Calculated properties

Calculations on a pseudomorphic Re overlayer on Ag(111) (overlayer coverage Θ = 1 monolayer) with r2SCAN+rVV10 yield a work function of 5.89 eV, a d_min(first layer–Ag_sub) of 2.84 Å, an average Bader charge of the first-layer atoms of 0.02 e, an absolute Hirshfeld spin moment per atom of the top layer of 0.42 μB and an ε_d − E_F (top layer) of -0.51 eV.
Calculations on a pseudomorphic Pt overlayer on clean cubic TaN(100) (2 ML coverage) with r2SCAN+rVV10 (remark: includes a change of the substrate itself; a soft, vacancy-free slab, unlike the real crystal; the slab's layers can slide, which moves energies by 0.2 eV) yield a work function of 5.77 eV, a d_min(first layer–Ta_sub) of 2.35 Å, an average Bader charge of the first-layer atoms of -0.29 e, an absolute Hirshfeld spin moment per atom of the top layer of 0.00 μB and an ε_d − E_F (top layer) of -1.88 eV.
With RPBE//r2SCAN+rVV10, we obtain for Cl adsorbed on clean Al(111), coverage 3.6 nm⁻² (lateral cell area of 0.83 nm²) (remark: a rebuilt layer, which a real surface needn't reach; r2SCAN+rVV10 missed its lab check on level shifts) a work function of 4.86 eV and a shift in work function (ΔΦ) caused by the surface modification of 0.84 eV.
Calculations on pseudomorphic Ir on monolayer WSe2 (2 monolayers) with r2SCAN+rVV10 yield a work function of 4.91 eV, a d_min(first layer–Se_sub) of 2.46 Å, an average Bader charge of the first-layer atoms of 0.05 e, an absolute Hirshfeld spin moment per atom of the top layer of 1.13 μB and an ε_d − E_F (top layer) of -2.04 eV.
Calculations on EtCp-covered Mo(110) (simulation cell of 1.12 nm² in the surface plane) with rev-vdW-DF2 (remark: at best metastable in rev-vdW-DF2; a forced packing, past saturation) yield an electron work function at a surface coverage of 4.5 nm⁻² of 3.42 eV and an adsorbate Bader charge, averaged over the adlayer, at 4.5 adsorbates/nm² of -0.89 e.
Calculations on Pb single atom on freestanding graphene with a V_6 hole (one C6 ring removed) edged by 6 substitutional N atoms (adatom binding site, substrate supercell of 66 atoms) with r2SCAN+rVV10 yield a Φ (atom side) of 3.97 eV.
Calculations on an adlayer of CHC on Si-terminated CoSi2(111) (1.12 nm² cell) with rev-vdW-DF2 (remark: the surface itself rearranges; at best metastable in rev-vdW-DF2; may be far too high, as forms that rebuild the surface were set aside) yield an electron work function at a surface coverage of 13.5 nm⁻² of 3.34 eV and an adsorbate Bader charge, averaged over the adlayer, at 13.5 adsorbates/nm² of -1.36 e.
Calculations on a pseudomorphic Ru overlayer on Co(0001) (3 ML coverage) with r2SCAN+rVV10 yield a work function of 5.33 eV, a d_min(first layer–Co_sub) of 2.60 Å, an average Bader charge of the first-layer atoms of -0.07 e, an absolute Hirshfeld spin moment per atom of the top layer of 0.01 μB and an ε_d − E_F (top layer) of -1.90 eV.
With RPBE on rescaled r2SCAN geometries, we obtain for a free-standing 1.19 nm thick (001) film of PtSi [No. 62] (16 atomic planes, both surfaces ending in Si 0.66 Å above the adjacent Pt plane as cut) (remark: this method missed its lab check on elements' work functions) a work function of 4.64 eV.
With rev-vdW-DF2, we obtain for PF3-covered Al/Ir-terminated IrAl(110) (simulation cell of 1.02 nm² in the surface plane) an electron work function at a surface coverage of 1.0 nm⁻² of 5.26 eV, an adsorbate Bader charge, averaged over the adlayer, at 1.0 adsorbates/nm² of 0.03 e, an electron work function at a surface coverage of 2.0 nm⁻² of 5.29 eV, an adsorbate Bader charge, averaged over the adlayer, at 2.0 adsorbates/nm² of 0.04 e, an electron work function at a surface coverage of 2.9 nm⁻² of 5.23 eV and an adsorbate Bader charge, averaged over the adlayer, at 2.9 adsorbates/nm² of 0.04 e.
With r2SCAN+rVV10, we obtain for H adsorbed on clean Pd(111), coverage 5.1 nm⁻² (lateral cell area of 0.79 nm²) (remark: its electronic state is in doubt; r2SCAN+rVV10's magnetism here may be an artefact; this method missed its lab check on level shifts) a work function of 5.40 eV and a shift in work function (ΔΦ) caused by the surface modification of 0.14 eV.
Calculations on CH2CHCHCH2/Ru(0001) (simulation cell of 1.02 nm² in the surface plane) with rev-vdW-DF2 yield an electron work function at a surface coverage of 3.9 nm⁻² of 3.84 eV and an adsorbate Bader charge, averaged over the adlayer, at 3.9 adsorbates/nm² of -0.52 e.
With PBEsol on rescaled r2SCAN geometries, we obtain for a free-standing 1.17 nm thick (001) film of MoSi2 [No. 139] (slab of 9 atomic layers cleaved to leave Si 1.29 Å above the underlying Mo plane on each face, upper face carrying an ordered array of 9.7 O adatoms per nm²) (remark: this method missed its lab check on elements' work functions; partly reconstructed from the ideal cut) an electron work function W, mean of the top and bottom sides of 4.73 eV.
With r2SCAN+rVV10, we obtain for F-covered NiAl(110) at a coverage of 1.1 F atoms/nm², starting from the clean surface (lateral cell area of 0.92 nm²) (remark: this method missed its lab check on level shifts) a work function of 5.35 eV and a shift in work function (ΔΦ) caused by the surface modification of 0.48 eV.
Calculations on F adsorbed on clean Cu(111), coverage 6.1 nm⁻² (lateral cell area of 0.66 nm²) with rev-vdW-DF2//r2SCAN+rVV10 (remark: r2SCAN+rVV10 missed its lab check on level shifts) yield a work function of 6.02 eV and a shift in work function (ΔΦ) caused by the surface modification of 0.96 eV.
Calculations on a free-standing 0.8 nm diameter [010] nanowire of NiSi [No. 62] (14 atoms per unit cell, composition Ni7Si7) with PBEsol on rescaled r2SCAN geometries (remark: this method missed its lab check on elements' work functions; partly reconstructed from the ideal cut) yield a work function of 4.59 eV.
Calculations on a pseudomorphic W overlayer on Nb(100) (overlayer coverage Θ = 1 monolayer) with r2SCAN+rVV10 yield a work function of 3.98 eV, a d_min(first layer–Nb_sub) of 2.66 Å, an average Bader charge of the first-layer atoms of -0.56 e, an absolute Hirshfeld spin moment per atom of the top layer of 0.68 μB and an ε_d − E_F (top layer) of 0.32 eV.
Calculations on a free-standing 1.13 nm thick (111) film of Pt [No. 225] (thickness of 5 atomic planes) with r2SCAN on rescaled PBEsol geometries (remark: this method missed its lab check on elements' work functions) yield a work function of 5.73 eV.
With rev-vdW-DF2, we obtain for an adsorbed CO layer on Sc/Si-terminated ScSi(010) (lattice constants c < a < b) (simulation cell of 1.16 nm² in the surface plane) (remark: the surface itself rearranges; the program warned about an electronic state) an electron work function at a surface coverage of 13.8 nm⁻² of 4.60 eV and an adsorbate Bader charge, averaged over the adlayer, at 13.8 adsorbates/nm² of -1.09 e.
Calculations on an adlayer of tmeda on Si-terminated NiSi2(111) (1.54 nm² cell, tmeda: tetramethylethylenediamine) with rev-vdW-DF2 yield an electron work function at a surface coverage of 0.7 nm⁻² of 3.23 eV, an adsorbate Bader charge, averaged over the adlayer, at 0.7 adsorbates/nm² of 0.03 e, an electron work function at a surface coverage of 1.3 nm⁻² of 2.41 eV, an adsorbate Bader charge, averaged over the adlayer, at 1.3 adsorbates/nm² of -0.01 e, an electron work function at a surface coverage of 2.6 nm⁻² of 2.15 eV and an adsorbate Bader charge, averaged over the adlayer, at 2.6 adsorbates/nm² of -0.06 e.
With rev-vdW-DF2, we obtain for an adlayer of atomic N on Al-terminated D023-ZrAl3(110) (1.47 nm² cell) (remark: the surface itself rearranges; lies above a mixture of thinner and denser layers in rev-vdW-DF2) an electron work function at a surface coverage of 4.1 nm⁻² of 4.07 eV and an electron work function at a surface coverage of 6.1 nm⁻² of 4.07 eV.
Calculations on a free-standing 1.17 nm thick (001) film of TaAs [No. 109] (Ta-terminated upper face, dissimilar lower face, 8 atomic layers) with DFT-r2SCAN (remark: this method missed its lab check on elements' work functions; magnetic here, unlike the bulk, perhaps spuriously) yield an electron work function W, mean of the top and bottom sides of 4.63 eV.
Calculations on the CH3O adlayer on the Si-terminated Mo5Si3(110) surface (simulation cell of 1.01 nm² in the surface plane) with rev-vdW-DF2 (remark: the surface itself rearranges) yield an electron work function at a surface coverage of 9.9 nm⁻² of 3.08 eV and an adsorbate Bader charge, averaged over the adlayer, at 9.9 adsorbates/nm² of -0.75 e.
Calculations on S-covered RuAl(110) at a coverage of 1.0 S atoms/nm², starting from the clean surface (lateral cell area of 1.00 nm²) with r2SCAN+rVV10 (remark: r2SCAN+rVV10's magnetism here may be an artefact; this method missed its lab check on level shifts) yield a work function of 4.94 eV and a shift in work function (ΔΦ) caused by the surface modification of 0.11 eV.